Computed values

## ordered Mg2Sn0.5Ge0.5 (R-3m), hole carriers
HSE06 + SOC results
thermoelectric power at 600 K and a carrier density of 1e+18 cm⁻³: -52 μV K⁻¹
thermoelectric power at 600 K and a carrier density of 1e+19 cm⁻³: 95 μV K⁻¹
thermoelectric power at 600 K and a carrier density of 1e+20 cm⁻³: 156 μV K⁻¹
thermoelectric power at 600 K and a carrier density of 1e+21 cm⁻³: 62 μV K⁻¹

## SrZnSnSe4 (Ama2)
r2SCAN+rVV10 results
remark: without LO-TO splitting
maximum zone-center phonon frequency (no LO-TO splitting): 270 cm^-1

## Sc3Al5O12 (Ia-3d), at 300 K
r2SCAN results
heat-carrier mean free path (median): 38 nm
κ-weighted median phonon speed: 4.9 km/s
median relaxation time of heat-carrying phonons: 5.8 ps

## AgCuGeSe3 (Cc), electrons in the conduction band
HSE06 + SOC results
thermoelectric power at 900 K and a carrier density of 1e+18 cm⁻³: -179 μV K⁻¹
thermoelectric power at 900 K and a carrier density of 1e+19 cm⁻³: -182 μV K⁻¹
thermoelectric power at 900 K and a carrier density of 1e+20 cm⁻³: -114 μV K⁻¹

## Ca6S5 (C2/m), T/K = 300
r2SCAN+rVV10 results
lattice thermal conductivity (kL): 12 W/mK
κL (isotopically pure): 12 W/mK
lattice thermal conductivity of a polycrystal with 100 nm grains: 7.2 W/mK
thermal diffusivity α (lattice only): 7.5 mm²/s
ρc_v: 1.55 MJ/(m³ K)
mode-heat-capacity-weighted average anharmonic linewidth as a percentage of frequency: 0.62

## Heusler YAu2In (Fm-3m)
r2SCAN results
average on-site force constant of Y: 109 N/m
average on-site force constant of Au: 48 N/m
average on-site force constant of In: 68 N/m

## Ni2Zn3Si (Fd-3m)
r2SCAN results
highest phonon frequency ω_max: 456 cm^-1
average phonon frequency ⟨ω⟩: 189 cm^-1
Debye temperature ΘD based on the mean phonon frequency ⟨ω⟩: 362 K
largest phonon band gap: 110 cm^-1
zero-point vibrational energy (ZPVE): 35.1 meV atom⁻¹
cv at 298 K: 0.404 kJ/(kg K)

## ZnSiAsP (Cc)
HSE06 + SOC results
σ/τ (undoped, best-conducting axis, 900 K): 0.00011 ×10¹⁸ per Ω m s
σ2/τ (undoped, 900 K): 9.8e-05 ×10¹⁸ per Ω m s
undoped electrical conductivity over relaxation time along the third principal axis at 900 K: 8.8e-05 ×10¹⁸ per Ω m s

## Al2SnS4 (Cccm)
r2SCAN results
remark: has imaginary modes; without LO-TO splitting
maximum zone-center phonon frequency (no LO-TO splitting): 511 cm^-1

## spinel mercury thiochromite, T/K = 600
r2SCAN results
50% thermal conductivity accumulation frequency at 100 nm grain size: 134 cm^-1
90% thermal conductivity accumulation frequency at 100 nm grain size: 212 cm^-1

## Y2P4O13 (C2221)
r2SCAN results
second-order elastic constant C44: 29.6 GPa
second-order elastic constant C55: 42.7 GPa
second-order elastic constant C66: 17.2 GPa

## erniggliite (Tl2SnAs2S6)
r2SCAN+rVV10 results
F_vib(50 K): 30 meV atom⁻¹
F_vib(100 K): 24 meV atom⁻¹
F_vib(200 K): -1 meV atom⁻¹
F_vib(298 K): -36 meV atom⁻¹
F_vib(600 K): -185 meV atom⁻¹
F_vib(1000 K): -443 meV atom⁻¹

## BaMo(BO3)2 (P-1)
r2SCAN+U results
Ba RMS displacement per axis at 298 K: 0.102 angstrom
Mo RMS displacement per axis at 298 K: 0.074 angstrom
B RMS displacement per axis at 298 K: 0.086 angstrom
O RMS displacement per axis at 298 K: 0.113 angstrom

## Cu2ZnSnSe4 (copper zinc tin selenide) (I-42m)
r2SCAN results
average phonon frequency ⟨ω⟩: 142 cm^-1
Debye temperature ΘD based on the mean phonon frequency ⟨ω⟩: 272 K
largest phonon band gap: 17 cm^-1
zero-point vibrational energy (ZPVE): 26.3 meV atom⁻¹
cv at 298 K: 0.304 kJ/(kg K)

## elpasolite Cs2NaYF6 (Fm-3m), holes
r2SCAN + SOC results
remark: The holes are so heavy that they may hop rather than move in bands, which the calculation assumes
maximum PF/τ at 300 K: 16 ×10¹⁰ W/(m K² s)
maximum PF/τ at 600 K: 18 ×10¹⁰ W/(m K² s)
maximum PF/τ at 900 K: 17 ×10¹⁰ W/(m K² s)

## GaTe (gallium(II) telluride) (R-3m), electrons in the conduction band
r2SCAN + SOC results
remark: The undoped crystal's own electrons and holes change the coefficient by 10 μV/K or more up to 10¹⁸ per cm³ at 600 K and up to 10¹⁹ at 900 K, and the second set's often at heavier doping and lower temperature too. Those values hang on the gap, and on giving electrons and holes the same relaxation time. r2SCAN usually makes a gap too narrow. HSE06 gives these bands a gap of 0.70 eV
thermoelectric power at 900 K and a carrier density of 1e+18 cm⁻³: -102 μV K⁻¹
thermoelectric power at 900 K and a carrier density of 1e+19 cm⁻³: -277 μV K⁻¹
thermoelectric power at 900 K and a carrier density of 1e+20 cm⁻³: -183 μV K⁻¹